Calculated properties

Ru<sub>4</sub>V<sub>3</sub>Ti (space group Pmmm) was studied in r2SCAN, where its reflectivity for light of wavelength 450 nm equals 64 %, its reflectivity for light of wavelength 550 nm equals 59 %, its reflectivity for light of wavelength 633 nm equals 58 % and its reflectivity for light of wavelength 650 nm equals 58 %.

Within r2SCAN, SnIn<sub>2</sub>Au<sub>4</sub>Sb (space group Fmmm) is found to have a reflectivity for light of wavelength 450 nm of 84 %, a reflectivity for light of wavelength 550 nm of 83 %, a reflectivity for light of wavelength 633 nm of 79 % and a reflectivity for light of wavelength 650 nm of 78 %.

Within r2SCAN, TiCuGa (space group P-6m2) is found to have a reflectivity for light of wavelength 450 nm of 45 %, a reflectivity for light of wavelength 550 nm of 47 %, a reflectivity for light of wavelength 633 nm of 50 % and a reflectivity for light of wavelength 650 nm of 51 %.

La2Ag2SnSi (space group P3m1) was studied in r2SCAN, where its reflectivity for light of wavelength 450 nm equals 47 %, its reflectivity for light of wavelength 550 nm equals 48 %, its reflectivity for light of wavelength 633 nm equals 54 % and its reflectivity for light of wavelength 650 nm equals 55 %.

Within r2SCAN, Rh4Ge3Si (space group Pm) is found to have a reflectivity for light of wavelength 450 nm of 49 %, a reflectivity for light of wavelength 550 nm of 50 %, a reflectivity for light of wavelength 633 nm of 47 % and a reflectivity for light of wavelength 650 nm of 47 %.

Within r2SCAN+rVV10, La<sub>8</sub>Sb<sub>3</sub>PTe<sub>4</sub> (space group R-3m) is found to have a reflectivity for light of wavelength 450 nm of 32 %, a reflectivity for light of wavelength 550 nm of 30 %, a reflectivity for light of wavelength 633 nm of 27 % and a reflectivity for light of wavelength 650 nm of 27 %.

La2TiIr4Si3 (space group P-4m2) was studied in r2SCAN, where its reflectivity for light of wavelength 450 nm equals 47 %, its reflectivity for light of wavelength 550 nm equals 44 %, its reflectivity for light of wavelength 633 nm equals 43 % and its reflectivity for light of wavelength 650 nm equals 43 %.

CuRu<sub>5</sub>Zr<sub>6</sub> (space group Immm) was studied in r2SCAN, where its reflectivity for light of wavelength 450 nm equals 47 %, its reflectivity for light of wavelength 550 nm equals 48 %, its reflectivity for light of wavelength 633 nm equals 52 % and its reflectivity for light of wavelength 650 nm equals 53 %.

Within r2SCAN, PtZrSb (space group Pnma) is found to have a reflectivity for light of wavelength 450 nm of 49 %, a reflectivity for light of wavelength 550 nm of 50 %, a reflectivity for light of wavelength 633 nm of 50 % and a reflectivity for light of wavelength 650 nm of 51 %.

Within r2SCAN, HfCu<sub>2</sub>Ge (space group Cmcm) is found to have a reflectivity for light of wavelength 450 nm of 50 %, a reflectivity for light of wavelength 550 nm of 52 %, a reflectivity for light of wavelength 633 nm of 54 % and a reflectivity for light of wavelength 650 nm of 54 %.

Au<sub>5</sub>PtPd<sub>6</sub> (space group Immm) was studied in r2SCAN, where its reflectivity for light of wavelength 450 nm equals 54 %, its reflectivity for light of wavelength 550 nm equals 61 %, its reflectivity for light of wavelength 633 nm equals 65 % and its reflectivity for light of wavelength 650 nm equals 66 %.

Within r2SCAN, Zn<sub>4</sub>Au<sub>8</sub>Ba (space group I4/mmm) is found to have a reflectivity for light of wavelength 450 nm of 69 %, a reflectivity for light of wavelength 550 nm of 77 %, a reflectivity for light of wavelength 633 nm of 77 % and a reflectivity for light of wavelength 650 nm of 77 %.